Computed values

[MEAM (force field)] MnFe3Co (Imm2): V/N = 11.7 Å³/atom
[r²SCAN] Y₃PbGeSi₂ (P1̄): V/N = 23.0 Å³/atom
[MACE-MPA-0 (machine-learned potential)] In₂AlBAs₄ (Amm2): V/N = 23.9 Å³/atom
[r²SCAN] Y₃TiO₆ (yttrium titanium oxide) (R3): V/N = 13.4 Å³/atom